DFT results

Compound & Space group & Method & Result \\
\hline
La$_2$Ag$_4$Al$_3$Si & P$\bar{4}$m2, tetragonal & HSE06 & calculated band gap 0.0 eV \\
Mo$_2$SSe$_3$ & Pmm2, orthorhombic & HSE06+D3 & energy relative to the P21/m order 0.834 meV/atom \\